Computed values

With transition-state theory on rev-vdW-DF2//r2SCAN+rVV10 (no better than guessing on published processes), we obtain for the initial uptake of bis(ethylcyclopentadienyl)ruthenium after the inhibitor 1,3-dimethylimidazol-2-ylidene (100 Pa; a full layer wherever it stays) on clean TiN(100) vs. amorphous Si3N4 (4.3 NH2/nm², 4.3 NH/nm²) (precursor supplied at 10 Pa) (remark: this method missed its lab check on sticking probabilities; first steps on ideal surfaces, not a film's selectivity; one patch of a glass that a learned potential made; the limits are for a further step that takes 1 s or no time; the slab has a lower form; this approach missed its lab check on selectivity; uptake on Si3N4 is rough; uptake on TiN(100) is rough) a lower bound of log10 of the TiN(100)-to-Si3N4 uptake-rate ratio at 150 °C of 14.8 and an upper limit of log10 of the uptake rate on TiN(100) over that on Si3N4 at 150 °C of 18.7.